Calculated properties

Within GGA-PBEsol, Co [Fm-3m] (in tension along [110], other stresses relaxed) (remark: past the first instability in PBEsol) is found to have a lowest normal-mode frequency of a small supercell at tensile strain ε = 6.2% (centre-of-mass translations omitted, negative for an unstable mode) of -1.55 THz and a lowest normal-mode frequency of a small supercell at tensile strain ε = 7.5% (centre-of-mass translations omitted, negative for an unstable mode) of -2.55 THz. P trapped at a vacancy of Al in Ti2AlC [P63/mmc] (P next to 6 Ti and 6 Al, including the vacancy's formation, P taken from P2 gas, removed Al referred to the pure element) was studied in PBEsol on rescaled r2SCAN geometries (remark: not checked against measurements), where its E_sol (no ZPE) equals -2.05 eV and its solution energy including r2SCAN zero-point energy equals -2.04 eV. Within r2SCAN+rVV10, Sc-substituted Pbca HfO2 (antipolar orthorhombic), Sc/(all cations) = 12.5%, compensating O vacancy site fraction = 3.12% (on a (001) polar-phase template at -2% epitaxial strain, in its own energetically favored orientation, one Hf28Sc4O62 quasirandom configuration) (remark: not checked against measurements) is found to have a total energy difference with respect to the Pca2_1 ferroelectric film of -44.1 meV per formula unit. Within harmonic transition-state theory on optB88-vdW//rev-vdW-DF2, the reaction H2O2* → 2 OH* on Ir(111) precovered with 1.9 (MeCp) per nm² (in-plane cell area 1.61 nm²) (remark: the same calculation in rev-vdW-DF2 missed its lab check on clean surfaces' barriers; no saddle was found on the path) is found to have a log10(k1/s⁻¹), forward step, T = 200 °C of 13.0, a log10(k1/s⁻¹), forward step, T = 300 °C of 13.1, a log10(k1/s⁻¹), forward step, T = 400 °C of 13.1 and a log₁₀(k_−1/s⁻¹), reverse step, per site with θ = 1 for each reacting adsorbate, T = 300 °C of -9.1. Bi4 cluster adsorbed on clean GaAs(110) (lowest in energy among the heaped or upright isomers) was studied in r2SCAN+rVV10, where its closest Bi···Bi contact within the cluster equals 3.01 Å, its minimum distance to surface As atoms equals 2.69 Å, its Bader net charge on the supported cluster (positive = electron-deficient) equals 0.36 e, its net Hirshfeld spin moment of the cluster equals 0.0 μ_B and its E_adh, frozen free-cluster reference (positive = bound) equals 4.02 eV. Sc in place of one Ni atom 0.7 Å below the Ni-terminated δ-Ni2Si(100) surface (axes b < a < c, Sc relaxes off the site) was studied in r2SCAN+rVV10 on rescaled rev-vdW-DF2 geometries (remark: the same calculation in rev-vdW-DF2 missed its lab check on pure metals; run without spin, though it may be magnetic; reference state: a whole plane shifted sideways, so it may depend on the slab's size), where its impurity segregation energy, E(this site) − E(same site type 3.8 Å deep) equals -1.24 eV. Mg_Hf point defect close to the interface of amorphous HfO2 on amorphous SiO2 (within a-SiO2, 0.2 Å beyond interface 2, first shell of 7 O) was studied in HSE06 (remark: one site in one model; a metastable level; includes a wider rearrangement of the stack; involves a charge at which the stack's own anions bond to each other; not converged with the cell's size; this method missed its lab check), where its Et − Ev (0/-1), a-HfO2 equals 2.05 eV, its thermodynamic transition level (0/-1), energy below the conduction band minimum of amorphous HfO2 equals 3.50 eV, its Et − Ev (0/-1), a-SiO2 equals 2.52 eV and its thermodynamic transition level (0/-1), energy below the conduction band minimum of amorphous SiO2 equals 4.95 eV. Within RPBE on r2SCAN geometries, Ni at the Si position in iridium silicide IrSi [Pnma] is found to have an atomic magnetic moment of nickel of 0.48 μ_B. Within r2SCAN+rVV10, one F atom on free-standing graphene with a 21.8° tilt boundary of pentagons and heptagons (where it lands) is found to have a harmonic wavenumber ν̃ of the highest-frequency guest mode (rigid membrane) of 524 cm-1, a harmonic vib. freq. of the guest (2nd highest, frozen host) of 251 cm-1 and a harmonic frequency of the adsorbate's 3rd highest mode (substrate held fixed) of 220 cm-1. Within r2SCAN on r2SCAN+rVV10 geometries, one Kr atom in amorphous Zr2Al2O7 (at one cell's bottleneck, centred 1.89 Å from the nearest atom of the undisturbed glass, closest contact Kr to O 2.47 Å) (remark: not checked against measurements; a learned potential made the glass; bonds of the glass change; a lower path may be missing) is found to have an activation energy for permeation, from the gas phase to the top of the easiest path through the glass of 6.52 eV and a migration barrier from the lowest-energy site to the highest saddle point on the most favorable path through the glass of 4.46 eV. Within HSE06 on r2SCAN geometries, interstitial lithium at the 90° Shockley partial with an silicon core in SiC [F-43m] (Burgers vector 1/6⟨112⟩, line along ⟨110⟩, glide plane (111), core structure: glide set, with the double-period reconstruction, one defect per 12.3 Å of line) (remark: the same calculation in r2SCAN missed its lab check in Si) is found to have a dislocation binding energy of the defect with charge +1, positive if attractive of 0.48 eV. the exchange reaction GeH4(g) + SiH2I2(g) → GeH3I(g) + SiH3I(g) was studied in r2SCAN-D4//ωB97X-D3(BJ) (remark: not checked against measurements), where its enthalpy change from reactants to products at 298 K equals 2.7 kJ/mol. Within RPBE on r2SCAN+rVV10 geometries, a shorted capacitor of polar (Pca21) Hf0.5Zr0.5O2 (001) between RuAl(110) electrodes (8 cation planes thick, ordered alloy, CsCl-type RuAl strained to fit the film, abrupt single-domain model, polarization counted from cubic fluorite, with 1/2 O added for each outermost cation at its top interface, at the bottom electrode) (remark: the same calculation in r2SCAN+rVV10 missed its lab check; includes any change in the interface's bonding) is found to have a ΔφBn on switching P from pointing toward the electrode to pointing away from it of -0.09 eV. Within r2SCAN ΔSCF on r2SCAN+rVV10 geometries, a C atom (in CH3; bonded to 3 H, and to Si of the surface) of reacted AlMeCl2 (split into AlCl3 (with Cl from the slab, with no bond to the surface) and CH3 (on Si)) on dimerized Si(100) (2×1) with a monolayer of Cl, one on each dimer atom (0.85 nm⁻² coverage) (remark: its lab check passed, but had no case like this; other products may be lower) is found to have a C 1s BE (vs. E_vac of the adsorbate-free surface, one-point calibration to experiment) of 289.64 eV. An In atom (bonded to 5 O; to 6 O without the defect; 2.98 Å from the defect) at interstitial H (charge -1; as H on metal; nearest metals In at 1.8 Å, In at 1.9 Å, Zn at 2.9 Å, In at 3.0 Å and In at 3.2 Å) in a-InZnO (In:Zn = 2:1) was studied in r²SCAN (remark: not checked against measurements; a learned potential made the glass; usually not the lowest form at this charge; without the cell's charged background, about 0.2 eV higher per unit of positive charge; with the core hole its sign may differ), where its initial-state indium 1s core-electron binding energy minus its mean value in the film without defects equals 0.25 eV and its In 1s binding energy shift in the initial-state approximation, relative to the same atom without the defect equals 0.13 eV. Within GGA-PBEsol, the band of the symmetric Si-Cl stretch of Cl bonded to Si (the 2nd highest in wavenumber of 3 such; one mode per cell) at the reacting site before the step O-H* + O-Si(SiCl3)Cl2* → (O)2Si(SiCl3)Cl* + HCl (earlier: Si2Cl6 binds at O-H and loses Cl as HCl; SiCl3 = trichlorosilyl) on InGaZnO4 (amorphous, surface OH: 6.9 nm⁻²) (in-plane cell area of 1.2 nm²) (remark: one small patch, and a learned potential made the glass) is found to have an avg. bond length (stretching bonds) of 2.059 Å. Within transition-state theory on rev-vdW-DF2 with r2SCAN+rVV10's prefactor, an isolated O atom on pristine Pnma-NiSi(010) (b < a, c) (remark: the same calculation in r2SCAN+rVV10 missed its lab check on barriers; probably depends on the cell's size; the thin slab distorts; the surface is metastable, as it has a lower form) is found to have a hop frequency per pathway in the easiest direction at 25 °C of 3e-06 s⁻¹, a hop frequency per pathway in the easiest direction at 100 °C of 0.015 s⁻¹, a hop frequency per pathway in the easiest direction at 250 °C of 270 s⁻¹ and a hop frequency per pathway in the easiest direction at 400 °C of 60000 s⁻¹. Within r2SCAN+rVV10, a free-standing rutile (P42/mnm) TiO2(110) slab with 6 cation layers ((2×1) surface supercell, unpassivated, 1 Mg_Ti + 1 V_O per 38 Å², dopants in the central layers) (remark: not checked against measurements) is found to have a solution energy (taking up rock-salt MgO and giving off rutile TiO2) of 1.622 eV per Mg and an absolute change on doping in the vacuum-level difference between the two faces of 0.34 eV. Within PBE0-D3(BJ)/SMD//B3LYP-D4, Si-N bond breaking in silicon nitride (modeled by the cluster Si(NHSiH3)(NH2)2-NH2) by an aqueous F⁻/NH4⁺ etchant (associative reaction path, 1 M etchant as a preformed complex, 3 added explicit waters) (remark: this method missed its lab check; the change with temperature is unreliable; ωB97M-V's Si-N barriers are far below those from measured etch rates) is found to have a common logarithm of the transition-state theory (TST) rate per bond per second with 1 molar pre-associated etchant at 80 °C of 5.1. Within LAK on r2SCAN geometries, an O atom (bonded to 3 Ga; 3.75 Å from the defect) at an O vacancy (charge +2; the missing O was bonded to 3 Ga; nearest metals Ga at 2.4 Å, Ga at 2.7 Å, Ga at 2.9 Å, Ga at 3.3 Å and Ga at 3.5 Å) in amorphous In-Ga-Zn-O (In:Ga:Zn = 1:4:1) (remark: such values missed their lab check; a learned potential made the glass) is found to have an electric quadrupole coupling constant C_Q of the O-17 nucleus of 5.83 MHz. A pair made of Sc at the Hf position and a missing O atom in baddeleyite-type HfO2 (at the O site with 4 Hf neighbors (average distance 2.20 Å), spin moment 0 μB in the -1 charge state and 1 μB in the -2 charge state) was studied in HSE06 (remark: the pair isn't bound at some charges; such values missed their lab check), where its Franck–Condon shift dFC in charge state -1, from the geometry of charge state -2 equals 0.76 eV, its Huang-Rhys parameter for charge state -1, from the relaxed geometry of charge state -2 equals 19, its 1D effective phonon energy ħΩ, charge -1, -1/-2 CCD equals 29 meV and its 1D effective phonon energy ħΩ, charge -2, -1/-2 CCD equals 28 meV. A pair made of C at the N position and O at the N position in 2H-AlN (charge -1, spin 1/2, about Cs symmetry, nucleus: Al with 4 N at 1.86 to 1.91 Å, 3.11 Å from the atom with the most spin, mean of 2 alike) was studied in PBEsol on HSE06 geometries (remark: this charge is never the stable one; the isotropic part lacks core polarization), where its ²⁷Al isotropic hyperfine coupling constant equals 31.2 MHz and its ²⁷Al anisotropic hyperfine constant b (A∥ = a + 2b) equals 1.28 MHz. the reaction H2O* + Cl* → HCl* + OH* on Mo(110) precovered with 8.9 Cl per nm² (1.12 nm² cell) was studied in harmonic transition-state theory on optB88-vdW//rev-vdW-DF2 (remark: the same calculation in rev-vdW-DF2 missed its lab check on clean surfaces' barriers; the layer rearranges into a higher form than its reference, and a lower one may exist), where its common logarithm of the rate constant of the forward reaction in s⁻¹ per site, at 200 °C and unit coverages equals 4.4, its common logarithm of the rate constant of the forward reaction in s⁻¹ per site, at 300 °C and unit coverages equals 5.2, its common logarithm of the rate constant of the forward reaction in s⁻¹ per site, at 400 °C and unit coverages equals 5.8 and its log₁₀(k_−1/s⁻¹), reverse step, per site with θ = 1 for each reacting adsorbate, T = 300 °C equals 4.2. The reaction La-O-H* + TiCl4 → La-O-TiCl3* + HCl (next cycle's ligand exchange; following O-H* + LaCp3 → O-La(C5H5)2* + CpH and then O-La(C5H5)2* + H2O → O-La(C5H5)(OH)* + CpH and then O-La(C5H5)(OH)* + H2O → O-La(OH)2* + CpH; the grafted La is bonded to two O and two OH of the surface) on α-cristobalite SiO2(101) at a hydroxyl coverage of 4.9 nm⁻² (one OH per silanol Si) (in-plane supercell area of 1.63 nm²) was studied in r2SCAN+rVV10 (remark: the starting surface has a lower form), where its length of the newly formed Ti–O bond in the product equals 1.67 Å. An O atom (bonded to 2 In and 1 Ga; 3.38 Å from the defect) at an O vacancy with one H 2.8 Å away (charge -1; as H on metal; the missing O was bonded to 2 In and 2 Ga; the metals nearest to the vacant site are In at 1.8 Å, Ga at 1.9 Å, In at 2.2 Å, Ga at 2.5 Å and Ga at 3.6 Å) in amorphous In-Ga oxide (In:Ga = 2:1) was studied in r²SCAN (remark: not checked against measurements; a learned potential made the glass; metals trap two of the electrons, and in HSE06 such forms are almost never as stable as charge +1; includes a lasting rearrangement of the glass; without the cell's charged background, about 0.2 eV higher per unit of positive charge; with the core hole its sign may differ), where its initial-state oxygen 1s core-electron binding energy minus its mean value in the film without defects equals -0.31 eV and its O 1s binding energy shift in the initial-state approximation, relative to the same atom without the defect equals -0.06 eV. Within rev-vdW-DF2, the reaction RhO(hfac)* → RhO* + hfac* on Rh(100) (hfac: hexafluoroacetylacetonate) (remark: this method missed its lab check; an earlier saddle may be higher) is found to have an activation barrier relative to the adsorbed reactant of 0.54 eV. CH3CHC adsorbed on Al/Cu-terminated η2-CuAl(001) (axes b < c < a) was studied in rev-vdW-DF2 (remark: this method missed its lab check), where its formation energy w.r.t. CH4(g) + H2(g) equals 3.24 eV. the [Mo(HPO4)(H2O)5]⁺ cation in water (octahedral, quartet, ligand bound by 1 phosphoryl O, protonated at phosphoryl O; ligand, in any protonation state: phosphate) was studied in ωB97M-V/SMD//B3LYP-D4 with no outer waters, where its partial charge on Mo from IAO population analysis equals 1.53 e, its partial charge of the coordinated HPO4 group in the intrinsic atomic orbital basis equals -1.39 e, its IAO group charge averaged over the water ligands equals 0.17 e, its IAO partial charge of the most positively charged hydrogen atom equals 0.448 e and its Mo spin population equals 2.86. Interstitial Br diffusion in TiAl3 intermetallic [I4/mmm] (stable site: Br in place of Al, Al pushed out, fastest path inside the (001) plane, 1 bar partial pressure of Br2, dilute, no compound forming) was studied in PBEsol + harmonic transition-state theory on rescaled r2SCAN geometries and vibrations (remark: not checked against measurements; one saddle of the network is mostly a move of host atoms, with an assumed prefactor), where its log10 permeability in atoms/(m·s) at 100 °C equals -53.0, its log10 permeability in atoms/(m·s) at 400 °C equals -21.8 and its log10 permeability in atoms/(m·s) at 800 °C equals -7.2. Within HSE06, interstitial Rh in α-Al2O3 [R-3c] (charge +1, spin 1, about S6 symmetry, nucleus: Al with 6 O at 1.85 to 1.97 Å, 6.61 Å from the atom with the most spin, mean of 6 alike) (remark: the isotropic part lacks core polarization) is found to have a smallest-magnitude principal value of the ²⁷Al hyperfine tensor of 0.34 MHz, an intermediate-magnitude principal value of the ²⁷Al hyperfine tensor of 0.34 MHz and a largest-magnitude principal value of the ²⁷Al hyperfine tensor of 0.64 MHz. Within r2SCAN ΔSCF on r2SCAN+rVV10 geometries, a surface Zr atom (bonded to 6 O, and to F of the adsorbate; 1.2 Å below the adsorbate-free surface's top heavy atom) beside intact adsorbed SF6 on pristine (-111) facet of m-ZrO2 (0.75 nm⁻² coverage) (remark: its lab check passed, but had no case like this; less sure for a transition metal in a compound) is found to have a Zr 3d5/2 core-level shift with respect to the substrate line of 0.19 eV, a ΔBE_initial(Zr 3d5/2) vs. substrate peak of 0.14 eV and a Zr 3d5/2 XPS shift due to final-state effects, measured from the substrate's own peak of 0.05 eV. Within r²SCAN, an O atom (bonded to 2 Ga and 1 Zn; 2.76 Å from the defect) (the lower in shift of 2 such) at an O vacancy holding one H (charge -1; as H on metal; the missing O was bonded to 2 Ga and 1 Zn; nearest metals Zn at 1.8 Å, Ga at 1.8 Å, Ga at 2.4 Å, Ga at 3.0 Å and Ga at 3.2 Å) in a-GaZnO (Ga:Zn = 2:1) (remark: not checked against measurements; a learned potential made the glass; it may ionize in a larger cell; metals trap two of the electrons; without the cell's charged background, about 0.2 eV higher per unit of positive charge; with the core hole its sign may differ) is found to have an initial-state oxygen 1s core-electron binding energy minus its mean value in the film without defects of -0.31 eV and an O 1s binding energy shift in the initial-state approximation, relative to the same atom without the defect of -0.18 eV.